{"compound": "NiAs-type SnCu", "space_group": "P63/mmc", "system": "-2.4% biaxial strain in the (10-10) plane", "method": "TM", "density of states within about 0.2 eV of the Fermi level [states/eV per atom]": 0.313, "mean Fermi velocity [10⁵ m/s]": 11.51, "mean in-plane stress, positive in tension [GPa]": -3.362}
{"compound": "PbMn4Ca2Ge3", "space_group": "Amm2", "system": "same cell size and shape as Ba2Mn4PbGe3", "method": "SOGGA", "density of states within about 0.2 eV of the Fermi level [states/eV per atom]": 0.595, "spin polarisation near the Fermi level [%]": -18.27, "largest spin moment on one atom [μB]": 2.488}
{"compound": "ZnNi4La", "space_group": "Cmmm", "system": "same cell size and shape as LaPd4Zn", "method": "hybrid DFT (HSE06)", "density of states within about 0.2 eV of the Fermi level [states/eV per atom]": 0.461}
{"compound": "Mn2BaPAs", "space_group": "I4mm", "method": "WC", "density of states within about 0.2 eV of the Fermi level [states/eV per atom]": 0.624, "spin polarisation near the Fermi level [%]": -25.40, "largest spin moment on one atom [μB]": 1.556}
{"compound": "NaCl-type indium(III) arsenide", "system": "same cell size and shape as InP", "method": "HISS", "density of states within about 0.2 eV of the Fermi level [states/eV per atom]": 0.394, "mean Fermi velocity [10⁵ m/s]": 9.363}
{"compound": "Ga2TiMg5", "space_group": "C222", "method": "hybrid DFT (HSE06)", "density of states within about 0.2 eV of the Fermi level [states/eV per atom]": 0.369, "spin polarisation near the Fermi level [%]": -20.56, "largest spin moment on one atom [μB]": 1.633}
{"compound": "FeMn5", "space_group": "P-62m", "method": "TM", "density of states within about 0.2 eV of the Fermi level [states/eV per atom]": 1.256}
{"compound": "WMo3", "space_group": "Immm", "system": "on the lattice of TiMo3", "method": "mBEEF", "density of states within about 0.2 eV of the Fermi level [states/eV per atom]": 0.525, "mean Fermi velocity [10⁵ m/s]": 7.507}
{"compound": "InCu2Mg3", "space_group": "P4/mmm", "system": "under biaxial strain of +0.75% in the (001) plane", "method": "DFT (r2SCAN)", "density of states within about 0.2 eV of the Fermi level [states/eV per atom]": 0.291}
{"compound": "PbAg2BeTe4", "space_group": "I-42m", "method": "DFT (r2SCAN)", "density of states within about 0.2 eV of the Fermi level [states/eV per atom]": 0.455}
{"compound": "Mg4RhAg", "space_group": "P4/mmm", "method": "r2SCAN+SOC", "density of states within about 0.2 eV of the Fermi level [states/eV per atom]": 0.268}
{"compound": "ScZrCdZn", "space_group": "P4mm", "method": "DFT (PBEsol)", "density of states within about 0.2 eV of the Fermi level [states/eV per atom]": 0.844, "mean Fermi velocity [10⁵ m/s]": 2.193, "Drude plasma energy (mean over directions) [eV]": 2.934, "Drude plasma energy (in the basal plane) [eV]": 2.745, "Drude plasma energy (along c) [eV]": 3.279, "resistivity times mean free path, ρλ (mean over directions) [10⁻¹⁶ Ω m²]": 19.23}
{"compound": "Cd3Sr2O5", "space_group": "Immm", "system": "same cell size and shape as Sr2Zn3O5", "method": "DFT (r2SCAN)", "density of states within about 0.2 eV of the Fermi level [states/eV per atom]": 0.078}
{"compound": "Sc2Si", "space_group": "P4/nmm", "method": "DFT (r2SCAN)", "density of states within about 0.2 eV of the Fermi level [states/eV per atom]": 0.642, "Drude plasma energy (mean over directions) [eV]": 2.317, "Drude plasma energy (in the basal plane) [eV]": 2.326, "Drude plasma energy (along c) [eV]": 2.300, "resistivity times mean free path, ρλ (mean over directions) [10⁻¹⁶ Ω m²]": 24.80, "resistivity times mean free path, ρλ (in the basal plane) [10⁻¹⁶ Ω m²]": 23.03}
{"compound": "Sc2SeI4", "space_group": "I4/mmm", "method": "DFT (PBEsol)", "density of states within about 0.2 eV of the Fermi level [states/eV per atom]": 1.168}
{"compound": "GaCu2Zr", "space_group": "Fm-3m", "system": "under uniaxial strain of -1.5% in the [111] direction", "method": "DFT (r2SCAN)", "density of states within about 0.2 eV of the Fermi level [states/eV per atom]": 0.280, "mean Fermi velocity [10⁵ m/s]": 7.885, "energy relative to the unstrained cell [meV/atom]": 1.758, "uniaxial stress, positive in tension [GPa]": -2.727}
{"compound": "Zn3La2Ca", "space_group": "P4/mmm", "method": "hybrid DFT (HSE06)", "density of states within about 0.2 eV of the Fermi level [states/eV per atom]": 0.581}
{"compound": "Ni2Ti2Si", "space_group": "Immm", "method": "DFT (r2SCAN)", "density of states within about 0.2 eV of the Fermi level [states/eV per atom]": 0.836, "Drude plasma energy (mean over directions) [eV]": 3.841, "resistivity times mean free path, ρλ (mean over directions) [10⁻¹⁶ Ω m²]": 11.20}
{"compound": "BiNi2", "space_group": "Fd-3m", "method": "PBEsol+SOC", "density of states within about 0.2 eV of the Fermi level [states/eV per atom]": 0.894, "largest spin moment on one atom [μB]": 0.347, "largest orbital moment on one atom, in size [μB]": 0.037}
{"compound": "MgZr3", "space_group": "I4/mmm", "system": "+0.75% biaxial strain in the (001) plane", "method": "DFT-LDA", "remark": "doubtful: the average over energy may be far from the value at the Fermi level itself, and can even change the other way", "density of states within about 0.2 eV of the Fermi level [states/eV per atom]": 0.852}
{"compound": "WTa2SiC4", "space_group": "P3m1", "system": "under biaxial strain of +0.8% in the (0001) plane", "method": "HSEsol", "density of states within about 0.2 eV of the Fermi level [states/eV per atom]": 0.363, "energy relative to the unstrained cell [meV/atom]": 1.658, "mean in-plane stress, positive in tension [GPa]": 2.736}
{"compound": "ScSbS2", "space_group": "C2/c", "method": "DFT (PBEsol)", "density of states within about 0.2 eV of the Fermi level [states/eV per atom]": 0.163}
{"compound": "Zr2TiSi2", "space_group": "P4/mbm", "system": "same cell size and shape as TiTa2Si2", "method": "r2SCAN+rVV10", "density of states within about 0.2 eV of the Fermi level [states/eV per atom]": 0.830}
{"compound": "Zn3AuPt2", "space_group": "P4/mmm", "system": "pressurized to 4.5 GPa", "method": "WC", "density of states within about 0.2 eV of the Fermi level [states/eV per atom]": 0.262}
{"compound": "VSiGe", "space_group": "P3_212", "method": "hybrid DFT (HSE06)", "density of states within about 0.2 eV of the Fermi level [states/eV per atom]": 0.364}
{"compound": "Mo2SiGe3", "space_group": "Amm2", "method": "hybrid DFT (HSE06)", "density of states within about 0.2 eV of the Fermi level [states/eV per atom]": 0.057, "shear modulus (Hill average) [GPa]": 172.4, "Young's modulus (Hill average) [GPa]": 400.8, "Poisson's ratio (Hill average)": 0.162, "longitudinal speed of sound in a polycrystal [km/s]": 7.136, "transverse speed of sound in a polycrystal [km/s]": 4.532}
{"compound": "RhLaGe3", "space_group": "I4mm", "method": "r2SCAN+rVV10+SOC", "density of states within about 0.2 eV of the Fermi level [states/eV per atom]": 0.314}
{"compound": "Mo2SeTe3", "space_group": "Pm", "system": "+3% uniaxial strain along [100]", "method": "rVV10", "density of states within about 0.2 eV of the Fermi level [states/eV per atom]": 0.422, "energy relative to the unstrained cell [meV/atom]": 6.974, "uniaxial stress, positive in tension [GPa]": 2.817}
{"compound": "NiPdGe", "space_group": "P4/nmm", "system": "+1.5% uniaxial deformation along [110], cell otherwise fixed", "method": "DFT (PBEsol)", "density of states within about 0.2 eV of the Fermi level [states/eV per atom]": 0.172, "energy relative to the unstrained cell [meV/atom]": 2.579, "uniaxial stress, positive in tension [GPa]": 4.019}
{"compound": "Bi2Ni", "space_group": "C2/m", "system": "under uniaxial strain of +2.4% in the [001] direction", "method": "DFT (r2SCAN)", "density of states within about 0.2 eV of the Fermi level [states/eV per atom]": 0.465, "energy relative to the unstrained cell [meV/atom]": 2.142, "uniaxial stress, positive in tension [GPa]": 1.230}
{"compound": "TaSi3C4", "space_group": "R3m", "method": "optB88-vdW", "density of states within about 0.2 eV of the Fermi level [states/eV per atom]": 0.332}
{"compound": "Pt3Si2", "space_group": "P-3m1", "method": "hybrid DFT (HSE06)", "density of states within about 0.2 eV of the Fermi level [states/eV per atom]": 0.315}